First-principles data

- H2* → 2 H* on CO-precovered Rh(111) (9.9 CO/nm²), in-plane cell area 1.01 nm²: rev-vdW-DF2 (remark: not checked against measurements) reaction energy (each species adsorbed separately) -0.42 eV
- clean amorphous InGaZnO4 surface, O atom (in OH; bonded to H, and to Ga and In of the surface) of reacted H2O (split into OH (on Ga and In) and H (on O)), surface coverage 0.86 nm⁻²: HSE06 ΔSCF on r²SCAN+rVV10 geometries (remark: not checked against measurements; one small patch, and a learned potential made the glass; other products may be lower) core-level O 1s binding-energy shift (relative to O bonded to 2 H in gaseous H2O) -1.38 eV